Relaxed structures from a DFT study of octafluorocyclobutane adsorbed on hydroxylated monoclinic HfO2(001), with 7.6 bridging OH per nm²

They can include metastable forms and reference structures, such as a clean host or a free molecule. Learned potentials proposed many of the starting structures, and made any amorphous part.

A slab (C4F8H16Hf32O72), relaxed in r2SCAN+rVV10 with the first 36 atoms held:
132
Lattice="10.179 0 0 0 10.3684 0 0 0 32" pbc="T T F"
H 3.292 1.962 5
H 8.381 1.962 5.001
H 3.289 7.146 5
H 8.379 7.145 5
O 3.831 1.323 5.473
O 8.92 1.323 5.473
O 3.829 6.508 5.472
O 8.919 6.507 5.472
H 0.565 0.193 5.641
H 5.654 0.192 5.641
H 0.564 5.377 5.64
H 5.653 5.374 5.643
O 4.339 3.885 5.775
O 9.429 3.885 5.775
O 4.34 9.069 5.774
O 9.429 9.069 5.774
O 1.188 0.791 6.1
O 6.277 0.791 6.099
O 1.187 5.975 6.099
O 6.276 5.973 6.1
Hf 2.993 4.966 6.691
Hf 8.083 4.966 6.691
Hf 2.994 10.15 6.691
Hf 8.083 10.15 6.691
Hf 5.069 2.405 6.925
Hf 10.159 2.406 6.925
Hf 5.069 7.59 6.924
Hf 10.158 7.59 6.924
O 1.733 3.438 7.218
O 6.823 3.437 7.218
O 1.733 8.621 7.218
O 6.823 8.621 7.218
O 3.591 1.225 8.029
O 8.681 1.225 8.029
O 3.591 6.409 8.028
O 8.681 6.409 8.028
O 4.033 3.887 8.313
O 9.124 3.887 8.312
O 4.034 9.071 8.311
O 9.123 9.072 8.311
O 0.815 1.643 8.835
O 5.904 1.643 8.835
O 0.815 6.827 8.835
O 5.904 6.828 8.835
Hf 2.462 2.772 9.204
Hf 7.553 2.771 9.202
Hf 2.462 7.956 9.202
Hf 7.553 7.955 9.202
Hf 4.699 0.217 9.655
Hf 9.789 0.217 9.655
Hf 4.7 5.402 9.655
Hf 9.79 5.401 9.656
O 6.389 4.26 9.944
O 1.296 9.442 9.948
O 6.387 9.442 9.946
O 1.298 4.258 9.95
O 3.129 1.327 10.598
O 8.219 1.327 10.596
O 3.13 6.511 10.597
O 8.219 6.51 10.599
O 3.623 3.839 10.88
O 8.714 3.838 10.877
O 3.621 9.023 10.876
O 8.712 9.022 10.875
O 0.363 0.905 11.533
O 5.45 0.901 11.532
O 0.362 6.088 11.536
O 5.452 6.086 11.533
Hf 2.058 4.95 11.823
Hf 7.144 4.946 11.819
Hf 2.055 10.133 11.82
Hf 7.146 10.133 11.817
Hf 4.287 2.398 12.273
Hf 9.383 2.402 12.273
Hf 4.287 7.583 12.271
Hf 9.374 7.582 12.273
O 0.867 3.507 12.629
O 5.958 3.494 12.613
O 0.855 8.694 12.627
O 5.949 8.693 12.624
O 2.711 1.282 13.173
O 7.808 1.281 13.168
O 2.712 6.468 13.171
O 7.795 6.464 13.175
O 8.266 3.949 13.439
O 3.179 3.952 13.45
O 3.17 9.133 13.436
O 8.26 9.132 13.435
O 5.005 1.748 14.266
O 10.095 1.76 14.274
O 4.995 6.947 14.264
O 10.077 6.946 14.272
Hf 6.773 2.75 14.534
Hf 1.671 7.944 14.541
Hf 6.765 7.945 14.539
Hf 1.681 2.766 14.55
Hf 3.748 0.211 14.791
Hf 8.841 0.213 14.788
Hf 3.744 5.408 14.803
Hf 8.83 5.398 14.796
O 0.479 4.404 15.336
O 5.578 4.386 15.295
O 0.486 9.586 15.342
O 5.576 9.582 15.337
O 2.407 1.296 15.721
O 7.49 1.284 15.716
O 2.352 6.46 15.705
O 7.473 6.474 15.727
H 1.102 5.035 15.759
H 6.193 4.993 15.753
H 1.108 10.191 15.795
H 6.197 10.191 15.787
O 8.007 3.842 15.993
O 2.928 3.854 16.013
O 2.927 9.02 15.991
O 8.022 9.024 15.987
H 8.571 8.382 16.445
H 3.468 3.193 16.452
H 8.538 3.199 16.469
H 3.462 8.385 16.473
F 4.85 6.569 17.215
F 6.165 5.113 18.209
C 5.554 6.288 18.332
F 6.151 8.614 18.316
F 7.808 7.23 18.719
C 6.5 7.432 18.838
F 3.623 7.128 19.503
C 4.735 6.399 19.666
F 4.453 5.251 20.274
C 5.902 7.249 20.281
F 5.55 8.362 20.919
F 6.701 6.502 21.055

A slab (C4F8H16Hf32O72), relaxed in r2SCAN+rVV10 with the first 36 atoms held:
132
Lattice="10.179 0 0 0 10.3684 0 0 0 32" pbc="T T F"
H 3.292 1.962 5
H 8.381 1.962 5.001
H 3.289 7.146 5
H 8.379 7.145 5
O 3.831 1.323 5.473
O 8.92 1.323 5.473
O 3.829 6.508 5.472
O 8.919 6.507 5.472
H 0.565 0.193 5.641
H 5.654 0.192 5.641
H 0.564 5.377 5.64
H 5.653 5.374 5.643
O 4.339 3.885 5.775
O 9.429 3.885 5.775
O 4.34 9.069 5.774
O 9.429 9.069 5.774
O 1.188 0.791 6.1
O 6.277 0.791 6.099
O 1.187 5.975 6.099
O 6.276 5.973 6.1
Hf 2.993 4.966 6.691
Hf 8.083 4.966 6.691
Hf 2.994 10.15 6.691
Hf 8.083 10.15 6.691
Hf 5.069 2.405 6.925
Hf 10.159 2.406 6.925
Hf 5.069 7.59 6.924
Hf 10.158 7.59 6.924
O 1.733 3.438 7.218
O 6.823 3.437 7.218
O 1.733 8.621 7.218
O 6.823 8.621 7.218
O 3.591 1.225 8.029
O 8.681 1.225 8.029
O 3.591 6.409 8.028
O 8.681 6.409 8.028
O 4.034 3.887 8.313
O 9.123 3.887 8.312
O 4.035 9.072 8.311
O 9.123 9.072 8.312
O 0.814 1.645 8.836
O 5.905 1.642 8.834
O 0.815 6.828 8.835
O 5.904 6.827 8.834
Hf 2.463 2.77 9.203
Hf 7.553 2.77 9.203
Hf 2.463 7.956 9.202
Hf 7.552 7.956 9.202
Hf 4.7 0.217 9.657
Hf 9.789 0.218 9.656
Hf 4.699 5.402 9.655
Hf 9.789 5.401 9.654
O 1.297 4.256 9.947
O 6.385 4.255 9.948
O 1.3 9.447 9.943
O 6.387 9.442 9.949
O 3.13 1.326 10.599
O 8.218 1.326 10.601
O 3.129 6.51 10.596
O 8.219 6.51 10.595
O 3.622 3.838 10.879
O 8.711 3.836 10.876
O 3.623 9.022 10.875
O 8.712 9.023 10.876
O 0.36 0.901 11.538
O 5.452 0.905 11.536
O 0.36 6.083 11.533
O 5.453 6.089 11.53
Hf 2.054 4.945 11.82
Hf 7.144 4.946 11.818
Hf 2.056 10.132 11.819
Hf 7.147 10.134 11.822
Hf 4.286 2.398 12.277
Hf 9.375 2.399 12.277
Hf 4.289 7.583 12.27
Hf 9.378 7.584 12.269
O 0.857 3.507 12.63
O 5.944 3.512 12.631
O 0.87 8.679 12.608
O 5.951 8.692 12.624
O 2.707 1.28 13.175
O 7.8 1.282 13.181
O 2.715 6.461 13.167
O 7.799 6.467 13.166
O 3.169 3.943 13.444
O 8.259 3.947 13.434
O 3.176 9.131 13.437
O 8.267 9.137 13.44
O 4.998 1.757 14.275
O 10.084 1.762 14.281
O 5 6.94 14.268
O 10.093 6.94 14.261
Hf 6.766 2.762 14.546
Hf 1.684 7.937 14.531
Hf 6.766 7.946 14.538
Hf 1.674 2.761 14.551
Hf 3.741 0.215 14.794
Hf 8.836 0.218 14.805
Hf 3.747 5.396 14.791
Hf 8.833 5.405 14.782
O 0.474 4.399 15.343
O 5.566 4.396 15.345
O 0.493 9.571 15.289
O 5.566 9.582 15.337
O 2.396 1.295 15.726
O 7.478 1.297 15.732
O 2.399 6.474 15.716
O 7.486 6.481 15.713
H 1.096 5.006 15.795
H 6.189 5 15.799
H 1.097 10.167 15.776
H 6.185 10.188 15.792
O 2.915 3.85 16.002
O 8 3.863 15.981
O 2.913 9.03 15.995
O 8.003 9.024 15.986
H 3.453 3.204 16.465
H 8.568 3.259 16.463
H 3.448 8.384 16.463
H 8.519 8.38 16.477
F 9.655 0.485 17.517
F 9.567 2.589 18.116
C 9.204 1.34 18.446
F 7.134 0.081 18.488
F 6.915 2.265 18.488
C 7.684 1.243 18.847
C 9.602 0.986 19.921
F 9.953 10.067 20.038
C 8.117 1.231 20.361
F 0.342 1.769 20.478
F 7.962 2.432 20.934
F 7.568 0.284 21.118

A slab (C4F8H16Hf32O72), relaxed in r2SCAN+rVV10 with the first 36 atoms held:
132
Lattice="10.179 0 0 0 10.3684 0 0 0 32" pbc="T T F"
H 3.292 1.962 5
H 8.381 1.962 5.001
H 3.289 7.146 5
H 8.379 7.145 5
O 3.831 1.323 5.473
O 8.92 1.323 5.473
O 3.829 6.508 5.472
O 8.919 6.507 5.472
H 0.565 0.193 5.641
H 5.654 0.192 5.641
H 0.564 5.377 5.64
H 5.653 5.374 5.643
O 4.339 3.885 5.775
O 9.429 3.885 5.775
O 4.34 9.069 5.774
O 9.429 9.069 5.774
O 1.188 0.791 6.1
O 6.277 0.791 6.099
O 1.187 5.975 6.099
O 6.276 5.973 6.1
Hf 2.993 4.966 6.691
Hf 8.083 4.966 6.691
Hf 2.994 10.15 6.691
Hf 8.083 10.15 6.691
Hf 5.069 2.405 6.925
Hf 10.159 2.406 6.925
Hf 5.069 7.59 6.924
Hf 10.158 7.59 6.924
O 1.733 3.438 7.218
O 6.823 3.437 7.218
O 1.733 8.621 7.218
O 6.823 8.621 7.218
O 3.591 1.225 8.029
O 8.681 1.225 8.029
O 3.591 6.409 8.028
O 8.681 6.409 8.028
O 4.033 3.887 8.313
O 9.124 3.887 8.312
O 4.034 9.071 8.312
O 9.124 9.072 8.311
O 0.815 1.643 8.834
O 5.904 1.644 8.835
O 0.815 6.827 8.835
O 5.903 6.829 8.835
Hf 2.462 2.772 9.203
Hf 7.552 2.771 9.202
Hf 2.462 7.955 9.202
Hf 7.553 7.955 9.202
Hf 4.699 0.217 9.655
Hf 9.789 0.217 9.655
Hf 4.7 5.402 9.655
Hf 9.79 5.402 9.656
O 1.298 4.258 9.95
O 6.391 4.263 9.942
O 1.296 9.441 9.948
O 6.387 9.442 9.946
O 3.129 1.327 10.598
O 8.22 1.327 10.596
O 3.13 6.511 10.597
O 8.219 6.51 10.599
O 3.623 3.839 10.88
O 8.715 3.838 10.877
O 3.621 9.023 10.877
O 8.712 9.022 10.875
O 0.364 0.905 11.532
O 5.449 0.898 11.533
O 0.363 6.088 11.535
O 5.45 6.084 11.536
Hf 2.058 4.95 11.822
Hf 7.144 4.945 11.819
Hf 2.055 10.133 11.821
Hf 7.146 10.133 11.817
Hf 4.287 2.397 12.272
Hf 9.384 2.402 12.272
Hf 4.288 7.584 12.273
Hf 9.373 7.582 12.273
O 0.867 3.508 12.63
O 5.964 3.486 12.604
O 0.853 8.695 12.628
O 5.949 8.694 12.627
O 2.711 1.282 13.174
O 7.811 1.28 13.167
O 2.711 6.468 13.171
O 7.794 6.463 13.176
O 8.268 3.948 13.439
O 3.18 3.952 13.448
O 3.168 9.132 13.438
O 8.259 9.131 13.435
O 5.006 1.748 14.266
O 10.098 1.759 14.273
O 10.076 6.945 14.271
O 4.992 6.952 14.266
Hf 6.774 2.749 14.53
Hf 1.669 7.945 14.542
Hf 6.765 7.944 14.542
Hf 1.683 2.766 14.551
Hf 3.748 0.211 14.792
Hf 8.844 0.213 14.786
Hf 3.742 5.411 14.801
Hf 8.833 5.395 14.795
O 0.481 4.402 15.339
O 5.584 4.396 15.267
O 0.486 9.585 15.346
O 5.572 9.579 15.344
O 2.409 1.298 15.723
O 7.494 1.286 15.715
H 6.202 5.016 15.707
O 2.344 6.459 15.706
O 7.471 6.466 15.726
H 1.104 5.038 15.755
H 1.108 10.188 15.802
H 6.197 10.188 15.791
O 8.002 3.843 15.996
O 2.934 3.857 16.012
O 2.924 9.021 15.991
O 8.019 9.025 15.98
H 3.474 3.197 16.454
H 8.529 3.198 16.474
H 3.453 8.393 16.489
H 8.539 8.392 16.48
F 4.853 6.552 17.167
F 5.458 4.721 18.221
C 5.329 6.043 18.323
F 6.793 7.957 18.389
F 7.739 6.03 18.852
C 6.614 6.733 18.902
F 3.808 7.574 19.383
C 4.537 6.471 19.605
F 3.793 5.529 20.177
C 5.903 6.806 20.303
F 5.97 7.974 20.936
F 6.299 5.815 21.113

A slab (C4F8H16Hf32O72), relaxed in r2SCAN+rVV10 with the first 36 atoms held:
132
Lattice="10.179 0 0 0 10.3684 0 0 0 32" pbc="T T F"
H 3.292 1.962 5
H 8.381 1.962 5.001
H 3.289 7.146 5
H 8.379 7.145 5
O 3.831 1.323 5.473
O 8.92 1.323 5.473
O 3.829 6.508 5.472
O 8.919 6.507 5.472
H 0.565 0.193 5.641
H 5.654 0.192 5.641
H 0.564 5.377 5.64
H 5.653 5.374 5.643
O 4.339 3.885 5.775
O 9.429 3.885 5.775
O 4.34 9.069 5.774
O 9.429 9.069 5.774
O 1.188 0.791 6.1
O 6.277 0.791 6.099
O 1.187 5.975 6.099
O 6.276 5.973 6.1
Hf 2.993 4.966 6.691
Hf 8.083 4.966 6.691
Hf 2.994 10.15 6.691
Hf 8.083 10.15 6.691
Hf 5.069 2.405 6.925
Hf 10.159 2.406 6.925
Hf 5.069 7.59 6.924
Hf 10.158 7.59 6.924
O 1.733 3.438 7.218
O 6.823 3.437 7.218
O 1.733 8.621 7.218
O 6.823 8.621 7.218
O 3.591 1.225 8.029
O 8.681 1.225 8.029
O 3.591 6.409 8.028
O 8.681 6.409 8.028
O 4.034 3.887 8.313
O 9.123 3.887 8.312
O 4.034 9.072 8.312
O 9.123 9.071 8.312
O 0.815 1.644 8.835
O 5.905 1.642 8.834
O 0.815 6.827 8.835
O 5.905 6.827 8.834
Hf 2.463 2.771 9.203
Hf 7.552 2.772 9.203
Hf 2.463 7.955 9.202
Hf 7.552 7.956 9.203
Hf 4.7 0.218 9.656
Hf 9.789 0.218 9.655
Hf 4.699 5.402 9.655
Hf 9.789 5.402 9.655
O 1.297 4.258 9.947
O 6.386 4.257 9.948
O 1.299 9.445 9.945
O 6.386 9.441 9.949
O 3.13 1.327 10.599
O 8.219 1.327 10.597
O 3.13 6.511 10.597
O 8.219 6.512 10.597
O 3.622 3.839 10.879
O 8.711 3.84 10.877
O 3.624 9.023 10.877
O 8.712 9.024 10.879
O 0.363 0.904 11.533
O 5.453 0.906 11.533
O 0.361 6.087 11.533
O 5.453 6.091 11.532
Hf 2.055 4.948 11.82
Hf 7.145 4.948 11.82
Hf 2.055 10.132 11.819
Hf 7.146 10.134 11.822
Hf 4.285 2.399 12.274
Hf 9.379 2.4 12.273
Hf 4.292 7.586 12.273
Hf 9.376 7.583 12.272
O 0.86 3.511 12.628
O 5.944 3.513 12.628
O 0.865 8.683 12.615
O 5.951 8.696 12.631
O 2.708 1.28 13.175
O 7.801 1.283 13.171
O 2.717 6.465 13.169
O 7.799 6.467 13.173
O 3.17 3.946 13.442
O 8.26 3.948 13.438
O 3.174 9.131 13.438
O 8.265 9.134 13.445
O 4.997 1.757 14.268
O 10.088 1.761 14.263
O 5.004 6.943 14.274
O 10.092 6.938 14.266
Hf 1.677 2.76 14.547
Hf 6.764 2.762 14.542
Hf 1.68 7.941 14.535
Hf 6.771 7.948 14.55
Hf 3.748 0.213 14.792
Hf 8.834 0.223 14.794
Hf 3.748 5.399 14.791
Hf 8.836 5.398 14.791
O 0.483 4.402 15.34
O 5.569 4.397 15.343
O 0.487 9.582 15.299
O 5.571 9.584 15.344
O 2.407 1.294 15.728
O 7.466 1.289 15.713
O 2.397 6.474 15.716
O 7.495 6.483 15.722
H 1.107 5.018 15.779
H 6.19 4.998 15.802
H 1.098 10.18 15.774
H 6.193 10.201 15.784
O 2.92 3.85 15.998
O 8.006 3.848 15.992
O 2.915 9.03 15.995
O 8.016 9.041 16.005
H 3.457 3.206 16.465
H 8.527 3.2 16.473
H 3.444 8.384 16.468
H 8.553 8.396 16.471
F 10.081 1.821 17.199
F 0.693 9.818 18.188
C 0.408 1.886 18.456
F 1.435 2.718 18.492
F 8.308 2.642 18.991
C 0.616 0.453 19.058
F 8.44 10.329 19.173
C 9.433 2.135 19.489
C 9.426 0.599 19.816
F 1.656 0.422 19.901
F 9.852 2.865 20.531
F 9.429 0.273 21.106
